When Pd diffusing by the vacancy mechanism in cubic HfN in Fm3̄m, cubic (on the Hf sublattice, in a pair with one Hf vacancy) is calculated with r2SCAN meta-GGA, the q_Bader(Pd) at the transition state is -0.06 e, the magnetic moment of Pd at the transition state is 0 Bohr magnetons, the V_rel (saddle point) is 5.7 Å^3, the shortest Pd-N interatomic distance at the saddle point is 2.14 angstrom and the shortest Pd-Hf interatomic distance at the saddle point is 2.70 angstrom. We ran r2SCAN+rVV10 on the reaction O-ZrCl(OH)2* + H2O → O-Zr(OH)3* + HCl (co-reactant's ligand exchange; following O-H* + ZrCl4 → O-ZrCl3* + HCl and then O-ZrCl3* + H2O → O-ZrCl2(OH)* + HCl and then O-ZrCl2(OH)* + H2O → O-ZrCl(OH)2* + HCl; the grafted Zr is bonded to one O and one OH of the surface) on hydroxylated α-cristobalite SiO₂(101) (single silanols, 4.9 OH/nm²) (calculated in a cell of 1.63 square nanometers) and found that its outward dipole moment change Δμ per cell after the reaction step, relative to the surface before it, excluding any gas-phase product is 0.46 e Å.